r2SCAN predicts that boron phosphide (F-43m, No. 216) (sheared along [1-10] on (111), cell otherwise free to relax) (remark: not checked against measurements) has an engineering shear strain at peak shear stress of 31.5 %. RPBE gives gallium(III) phosphide (F-43m, No. 216) (sheared along [-1-12] on (111), cell otherwise free to relax) (remark: not checked against measurements) an engineering shear strain at peak shear stress of 29.4 %. RPBE gives aluminium phosphide (F-43m, No. 216) (sheared along [11-2] on (111), cell otherwise free to relax) (remark: not checked against measurements; another distortion may set in much earlier) an engineering shear strain at peak shear stress of 35 %. PBEsol predicts that indium(III) arsenide (F-43m, No. 216) (sheared along [-1-12] on (111), cell otherwise free to relax) (remark: not checked against measurements) has an engineering shear strain at peak shear stress of 30 %. r2SCAN predicts that nickel germanide (Pnma, No. 62) (MnP structure with b < a < c, sheared on the (010) plane in the [100] direction, remaining stresses relaxed to zero) (remark: not checked against measurements) has an engineering shear strain at peak shear stress of 18.6 %. rev-vdW-DF2 gives zirconium(IV) sulfide (P-3m1, No. 164) (1T, (0001)[-1100] shear deformation, relaxed-stress conditions for all other components) (remark: not checked against measurements; the indices depend on the axes' setting, which may be turned 180° about c from the usual one) an engineering shear strain at peak shear stress of 12.2 %. PBEsol predicts that niobium trialuminide (I4/mmm, No. 139) (tI8 D0₂₂, shear loading on (110) toward [1-10], all other stresses relaxed) (remark: not checked against measurements; in r2SCAN an instability sets in before the peak) has an engineering shear strain at peak shear stress of 19 %. r2SCAN+rVV10 predicts that MoS2 (P63/mmc) (2H polytype, in shear on (0001) along [2-1-10], other stresses relaxed) (remark: not checked against measurements) has an engineering shear strain at peak shear stress of 7.0 %. r2SCAN+rVV10 predicts that boron nitride (P63/mmc, No. 194) (layered hexagonal structure, (10-10)[-12-10] shear, other stresses relaxed) (remark: not checked against measurements; in r2SCAN+rVV10 an instability sets in before the peak) has an engineering shear strain at peak shear stress of 38.5 %. PBEsol predicts that SiC (F-43m) (in shear on (001) along [100], other stresses relaxed) (remark: not checked against measurements; the crystal gives way abruptly) has an engineering shear strain at peak shear stress of 35.9 %. RPBE predicts that titanium aluminide (P4/mmm, No. 123) (L10 phase, relaxed shear along [110] on the (001) plane) (remark: not checked against measurements; in r2SCAN an instability sets in before the peak) has an engineering shear strain at peak shear stress of 24.5 %. PBEsol predicts that nickel (Fm-3m, No. 225) (sheared along [1-10] on (111), cell otherwise free to relax) (remark: not checked against measurements) has an engineering shear strain at peak shear stress of 14 %. r2SCAN gives Pt (Fm-3m) (in shear on (110) along [1-10], other stresses relaxed) (remark: not checked against measurements; a lower, probably false magnetic state was set aside; sensitive to the electronic smearing; in r2SCAN an instability sets in before the peak) an engineering shear strain at peak shear stress of 21 %. r2SCAN predicts that cadmium selenide (P63mc, No. 186) (wurtzite-type, sheared along [2-1-10] on (0001) with the remaining stresses relaxed to zero) (remark: not checked against measurements) has an engineering shear strain at peak shear stress of 28 %. RPBE predicts that germanium(IV) nitride (P63/m, No. 176) (β-Si3N4 type, pure shear stress on the (0001) plane in the [-12-10] direction) (remark: not checked against measurements) has an engineering shear strain at peak shear stress of 23.6 %. RPBE predicts that GaN (F-43m) (in shear on (111) along [1-10], other stresses relaxed) (remark: not checked against measurements) has an engineering shear strain at peak shear stress of 37 %. RPBE gives osmium (P63/mmc, No. 194) (sheared along [1-100] on (0001), cell otherwise free to relax) (remark: not checked against measurements) an engineering shear strain at peak shear stress of 12.6 %. RPBE gives Ag3Sn (Pmmn, No. 59) (Strukturbericht D0_a, b < c < a setting, shearing along [010] on (001), other stresses held at zero) (remark: not checked against measurements) an engineering shear strain at peak shear stress of 11.5 %.